hybrid DFT (HSE06) gives a film, in (101) orientation, of Al₄AuPd (≈14-Å-thick layer, film plane {111} in the underlying cubic frame, outermost Al exchanged for In) a calculated bandgap of 0.00 eV.